Simulation summary

CaGa2S4 (Fddd), Ca(Ga) center, Wyck. 32h, x/a = 0.09, y/b = 0.3, z/c = 0.25 | HSE06 (remark: further charges may be stable) | ε(-1/0) − Ev 0.75 eV | Ec − ε(-1/0) 3.20 eV
monoclinic Ga2O3, C(O)–Li(Ga) pair | r2SCAN (remark: C_O–Li_Ga(-1) has rearranged away from the named sites; C_O–Li_Ga(-2) has rearranged away from the named sites) | ε(-2/-1) − Ev 2.82 eV
ordered GaAs0.875P0.125 (F-43m), C(As) center, site 4a: 0 0 0 | r2SCAN with HSE06 band edges | ε(-1/0) − Ev 0.03 eV | Ec − ε(-1/0) 1.46 eV
Zn2OS (I-42d), vanadium at the Zn position | r2SCAN with HSE06 band edges | ε(+2/+3) − Ev 0.09 eV | Ec − ε(+2/+3) 2.47 eV | ε(+1/+2) − Ev 0.89 eV | Ec − ε(+1/+2) 1.67 eV | ε(0/+1) − Ev 2.54 eV | Ec − ε(0/+1) 0.01 eV
Ga2Te5 (I4/m), F(Te) center, Wyck. 8h, x/a = 0.19, y/b = 0.33, z/c = 0 | DD-RSH-CAM (remark: further charges may be stable) | ε(-1/+1) − Ev 1.12 eV | Ec − ε(-1/+1) 0.43 eV
Nb2O5 (P1), C on O's site, site 1a at 0.44 0.32 0.56 | DD-RSH-CAM | ε(+1/+2) − Ev 1.87 eV | Ec − ε(+1/+2) 2.16 eV | ε(-2/-1) − Ev 2.40 eV | Ec − ε(-2/-1) 1.63 eV
Ge3SeS2 (P2_1/m), Tb substitutional on Ge, Wyckoff 2e, x = 0.12, y = 0.25, z = 0.15 | HSE06 (remark: further charges may be stable; 4f levels left out) | ε(-1/+1) − Ev 0.84 eV | Ec − ε(-1/+1) 0.06 eV
YAlO3 (Pnma), Zr on Y's site | r2SCAN with HSE06 band edges | ε(0/+1) − Ev 5.53 eV | Ec − ε(0/+1) 1.83 eV | ε(-1/0) − Ev 6.39 eV | Ec − ε(-1/0) 0.97 eV | ε(-2/-1) − Ev 7.13 eV | Ec − ε(-2/-1) 0.23 eV
KCu4AsS4 (P21), As(Cu) center, site 2a: 0.42 0.12 0.87 | HSE06 | ε(+1/+2) − Ev 0.19 eV | Ec − ε(+1/+2) 2.06 eV | ε(0/+1) − Ev 0.89 eV | Ec − ε(0/+1) 1.36 eV | ε(-1/0) − Ev 1.40 eV | Ec − ε(-1/0) 0.85 eV
Zn3GaAlSe6 (R3), Ni(Zn) center | r2SCAN with HSE06 band edges | ε(0/+1) − Ev 0.27 eV | Ec − ε(0/+1) 2.31 eV | ε(-1/0) − Ev 1.83 eV | Ec − ε(-1/0) 0.75 eV
SrSiN2 (P21/c), interstitial N | r2SCAN with HSE06 band edges | ε(0/+1) − Ev 0.74 eV | Ec − ε(0/+1) 3.34 eV | ε(-1/0) − Ev 1.87 eV | Ec − ε(-1/0) 2.20 eV | ε(-3/-1) − Ev 3.42 eV | Ec − ε(-3/-1) 0.65 eV
Cu2SiSeS2 (Imm2), F(S) center | r2SCAN with HSE06 band edges (remark: further charges may be stable) | ε(-1/+1) − Ev 1.17 eV | Ec − ε(-1/+1) 0.09 eV
In4AsP3 (P-43m), P vacancy | DD-RSH-CAM | ε(+1/+3) − Ev 0.15 eV | Ec − ε(+1/+3) 1.03 eV | ε(-1/+1) − Ev 0.84 eV | Ec − ε(-1/+1) 0.34 eV
zinc blende ZnSe, Ti(i) center | HSE06 (remark: further charges may be stable) | ε(+2/+3) − Ev 0.22 eV | Ec − ε(+2/+3) 2.20 eV | ε(+1/+2) − Ev 1.60 eV | Ec − ε(+1/+2) 0.81 eV
Li2Ti6O13 (C2/m), H(i) center | DD-RSH-CAM | ε(0/+1) − Ev 4.41 eV | Ec − ε(0/+1) 1.71 eV
Cu2CdGeSe2S2 (C2), N(Se) center | r2SCAN with HSE06 band edges | ε(-1/0) − Ev 0.05 eV | Ec − ε(-1/0) 1.15 eV